Simulation summary

Calculations on InAl2As3 (indium aluminum arsenide) (Cc, monoclinic) with r²SCAN+rVV10, quasi-harmonic to first order yield a coefficient of linear thermal expansion parallel to c at 300 K from DFT with the r2SCAN functional of 4.7 ×10⁻⁶ K⁻¹.
Calculations on Cu2 Mg1 Se4 Si1 (I-42m, tetragonal) with r²SCAN, quasi-harmonic to first order yield a coefficient of linear thermal expansion parallel to c at 300 K from DFT with the r2SCAN functional of 10.3 ×10⁻⁶ K⁻¹.
Calculations on Ge1 Mg2 P4 Si1 (I-4, tetragonal) with r²SCAN, quasi-harmonic to first order yield a coefficient of linear thermal expansion parallel to c at 300 K from DFT with the r2SCAN functional of -2.9 ×10⁻⁶ K⁻¹.
With r²SCAN, quasi-harmonic to first order, we obtain for CaRuRhSi2 (calcium ruthenium rhodium silicide) (I-4m2, tetragonal) a coefficient of linear thermal expansion parallel to c at 300 K from DFT with the r2SCAN functional of 12.3 ×10⁻⁶ K⁻¹.
Experimentally, GaP (F-43m) has a linear thermal expansion coefficient of 4.7 10⁻⁶/K (cubic, single crystal, 300 K). Calculations on GaP (gallium phosphide) with r²SCAN, quasi-harmonic to first order yield a coefficient of linear thermal expansion parallel to c at 300 K from DFT with the r2SCAN functional of 5.2 ×10⁻⁶ K⁻¹.
With r²SCAN, quasi-harmonic to first order, we obtain for Ge1 O8 Si3 (Immm, orthorhombic) a coefficient of linear thermal expansion parallel to c at 300 K from DFT with the r2SCAN functional of 5.4 ×10⁻⁶ K⁻¹.
Calculations on Al2 O7 Si2 (C2/c, monoclinic) with r²SCAN, quasi-harmonic to first order yield a coefficient of linear thermal expansion parallel to c at 300 K from DFT with the r2SCAN functional of 2.4 ×10⁻⁶ K⁻¹.
In experiments on BP (F-43m), the linear thermal expansion coefficient is 3.6 10⁻⁶/K (300 K). With r²SCAN, quasi-harmonic to first order, we obtain for zinc-blende BP (F-43m) a coefficient of linear thermal expansion parallel to c at 300 K from DFT with the r2SCAN functional of 3.1 ×10⁻⁶ K⁻¹.
With r²SCAN, quasi-harmonic to first order, we obtain for CdSnP2 chalcopyrite a coefficient of linear thermal expansion parallel to c at 300 K from DFT with the r2SCAN functional of 4.2 ×10⁻⁶ K⁻¹.
Calculations on Ba2Hf7O16 (barium hafnium oxide) (R-3, rhombohedral) with r²SCAN, quasi-harmonic to first order yield a coefficient of linear thermal expansion parallel to c at 300 K from DFT with the r2SCAN functional of 6.4 ×10⁻⁶ K⁻¹.
As measured, ZnGeP2 (I-42d) has a linear thermal expansion coefficient of 5 10⁻⁶/K (tetragonal, single crystal, along c). Calculations on chalcopyrite-type ZnGeP2 with r²SCAN, quasi-harmonic to first order yield a coefficient of linear thermal expansion parallel to c at 300 K from DFT with the r2SCAN functional of 4.9 ×10⁻⁶ K⁻¹.